{"compound": "strontium indium iodide (SrIn₂I₄)", "space_group": "C2/m", "system": "(0 0 1)-oriented surface, film 16.4 angstroms in thickness", "method": "r2SCAN-L", "electron affinity [eV]": 2.8}
{"compound": "In₄ZnP₄S(112̄0) surface", "space_group": "R3m", "system": "film 8.2 angstroms in thickness", "method": "r2SCAN", "electron affinity [eV]": 3.9}
{"compound": "Sr₂AsI", "system": "slab cut parallel to the (112̄0) plane, ≈9-Å-thick layer with the outermost As substituted by N, indices in the ordered crystal's lattice basis", "method": "HSE06", "electron affinity [eV]": 1.4}
{"compound": "Ga₃In₃STe₅", "space_group": "Cm", "system": "2D slab, 1L nanosheet", "method": "rVV10", "remark": "doubtful", "electron affinity [eV]": 4.2}
{"compound": "indium gallium zinc oxide (InGaZnO₄)", "space_group": "R3m", "system": "(112̄0)-oriented surface, film 5.0 angstroms in thickness", "method": "r2SCAN", "electron affinity [eV]": 4.4}
{"compound": "MgCaSbI", "system": "2D slab", "method": "HSE06", "electron affinity [eV]": 3.5}
{"compound": "Cd₃BeS₂Te₂(112̄0) surface", "space_group": "R3m", "system": "film 6.3 angstroms in thickness", "method": "r2SCAN", "electron affinity [eV]": 3.8}
{"compound": "magnesium silver gallium selenide (Mg₂AgGaSe₄)", "space_group": "I4̄2m", "system": "(1 0 0)-oriented surface, film 14.9 angstroms in thickness", "method": "mBEEF", "electron affinity [eV]": 4.9}
{"compound": "calcium platinum hydride (CaPtH₄)", "space_group": "Immm", "system": "(1 0 0)-oriented surface, film 5.8 angstroms in thickness", "method": "HISS+SOC", "electron affinity [eV]": 3.2}
{"compound": "copper zirconium sulfide (Cu₂ZrS₃)", "space_group": "P2₁/m", "system": "2D slab, 1L nanosheet", "method": "LDA", "electron affinity [eV]": 4.9}
{"compound": "Ga2SeS", "space_group": "R3m", "system": "sheet, 4 layers", "method": "rev-vdW-DF2", "remark": "doubtful", "electron affinity [eV]": 4.1}
{"compound": "CdZn4O5", "space_group": "I-4", "system": "(100) surface, 11.0 Å film", "method": "PBEsol", "electron affinity [eV]": 5.2}
{"compound": "Ag2Cr2SiS6", "space_group": "C2/m", "system": "(010) surface, 15.4 Å film", "method": "PBEsol", "remark": "not the ground state", "electron affinity [eV]": 4.9}
{"compound": "K₃BAs₂(1 1 0) surface", "space_group": "C2/c", "system": "film 12.6 angstroms in thickness", "method": "HISS", "electron affinity [eV]": 1.4}
{"compound": "sodium oxide (NaO)", "space_group": "Cmce", "system": "(1 1 0)-oriented surface, film 4.3 angstroms in thickness", "method": "r2SCAN+D3(BJ)-ATM", "electron affinity [eV]": 0.9}
{"compound": "In2ZrI6", "space_group": "R-3", "system": "sheet, 1 layer", "method": "HISS", "electron affinity [eV]": 3.9}